Calculated properties

At the ωB97M-V//ωB97X-D3(BJ) level, the gas-phase dissociation Al(EtCp)Me2 → AlMe2 + EtCp (remark: not checked against measurements) shows a ΔE_diss(0 K) of 3.49 eV.
At the r2SCAN-D4//ωB97X-D3(BJ) level, the gas-phase dissociation AlH(NMe2)2 → AlH(NMe2) + NMe2 (remark: not checked against measurements) shows a ΔE_diss(0 K) of 3.58 eV.
According to B2GP-PLYP-D3(BJ)//ωB97X-D3(BJ), the dissociation of IrCl2Br2 into IrCl2Br and Br in the gas phase (remark: not checked against measurements; a ground state's spin is unsure) has a ΔE_diss(0 K) of 1.90 eV.
According to ωB97M-V//ωB97X-D3(BJ), B(SiH3) → B + SiH3 (gas phase) (remark: not checked against measurements; a structure keeps a stray imaginary mode) has a ΔE_diss(0 K) of 2.58 eV.
According to B2GP-PLYP-D3(BJ)//ωB97X-D3(BJ), cleavage of the SiCl2–OH bond in gas-phase SiCl2(OH) (remark: not checked against measurements) has a ΔE_diss(0 K) of 3.58 eV.
At the CCSD(T)//ωB97X-D3(BJ) level, the dissociation of HfF2Cl2 into HfF2Cl and Cl in the gas phase (remark: not checked against measurements) shows a ΔE_diss(0 K) of 5.25 eV.
According to CCSD(T)//ωB97X-D3(BJ), the gas-phase dissociation ReCl4 → ReCl3 + Cl (remark: not checked against measurements) has a ΔE_diss(0 K) of 3.13 eV.
At the r2SCAN-D4//ωB97X-D3(BJ) level, the gas-phase dissociation HtBu-amd → (CH3)2CNC(CH3)NHC(CH3)3 + CH3 (parent molecule: N,N'-di-tert-butylacetamidine) (remark: not checked against measurements) shows a ΔE_diss(0 K) of 2.67 eV.